First-principles data

When the etch reaction LaF3(s) + CH3OH(g) → LaF2(OCH3)(g) + HF(g) of bulk LaF3 [P-3c1] is calculated with rev-vdW-DF2//r2SCAN+rVV10 (remark: only r2SCAN+rVV10 has a lab check's verdict), the overall reaction energy, normalized per atom removed is 4.53 eV. When the reaction Ni* + 2 Cl* + 2 HBr(g) → Ni vacancy + NiBr2(g) + 2 HCl(g) at a top Ni atom (originally bonded to 5 Cl) on NiCl$_2$(10$\bar{1}$4) slab (surface area of 1.44 nm² per cell) is calculated with ωB97M-V//r2SCAN+rVV10 (remark: r2SCAN+rVV10 missed its lab check on which materials etch), the overall reaction energy, normalized per atom removed is 3.18 eV. We ran HSE06-D3(BJ)//r2SCAN+rVV10 on the reaction Ga* + 3 F* + 2 SiI4(g) → Ga vacancy + GaFI2(g) + 2 SiFI3(g) at a top Ga atom (originally bonded to 3 F and 2 O) on fluorinated β-Ga$_2$O$_3$(010) with 11.6×10¹⁴ F/cm² (surface area of 1.37 nm² per cell) (remark: r2SCAN+rVV10 missed its lab check on which materials etch; the surface is metastable, as it has a lower form) and found that its overall reaction energy, normalized per atom removed is 2.21 eV. We ran RPBE//r2SCAN+rVV10 on the reaction Cd* + 2 F* + 2 Al(CH3)3(g) → Cd vacancy + Cd(CH3)2(g) + 2 AlF(CH3)2(g) at a top Cd atom (originally bonded to 7 F) on CdF$_2$(111) slab (surface area of 1.50 nm² per cell) (remark: r2SCAN+rVV10 missed its lab check on which materials etch) and found that its overall reaction energy, normalized per atom removed is -0.26 eV. We ran rev-vdW-DF2//r2SCAN+rVV10 on the reaction Al* + 3 F* + 3 HNMe2(g) → Al(NMe2)3(g) + 3 HF(g) at the added Al atom (originally bonded to 5 F) on α-AlF$_3$(01$\bar{1}$2) with a single AlF$_3$ ad-unit (surface area of 1.92 nm² per cell) (remark: r2SCAN+rVV10 missed its lab check on which materials etch) and found that its overall reaction energy, normalized per atom removed is 5.87 eV. When the etch reaction 1/2 Al2O3(s) + 3 HCl(g) + PMe3(g) → AlCl3(PMe3)(g) + 1.5 H2O(g) of bulk crystalline Al$_2$O$_3$ [R-3c] is calculated with ωB97M-V//r2SCAN+rVV10 (remark: only r2SCAN+rVV10 has a lab check's verdict), the overall reaction energy, normalized per atom removed is 0.04 eV. When the reaction Zr* + 4 F* + 2 HI(g) → Zr vacancy + ZrF2I2(g) + 2 HF(g) at a top Zr atom (originally bonded to already come out onto the surface, 6.4 Å from its site, and has 6 F) on F-covered monoclinic ZrO$_2$($\bar{1}$11), 18.0 F atoms/nm² (1.33 nm² cell of a rebuilt version of the surface) is calculated with HSE06-D3(BJ)//r2SCAN+rVV10 (remark: r2SCAN+rVV10 missed its lab check on which materials etch; the surface has many rebuilt forms, and lower ones may exist; the surface is metastable, as it has a lower form), the overall reaction energy, normalized per atom removed is 2.90 eV. When the reaction Ga* + 3 F* + C2H6(g) → Ga vacancy + GaF2(C2H5)(g) + HF(g) at a top Ga atom (originally bonded to 5 F) on (01$\bar{1}$2) GaF$_3$ at the fivefold site (surface area of 2.01 nm² per cell) is calculated with ωB97M-V//r2SCAN+rVV10 (remark: r2SCAN+rVV10 missed its lab check on which materials etch), the overall reaction energy, normalized per atom removed is 5.08 eV.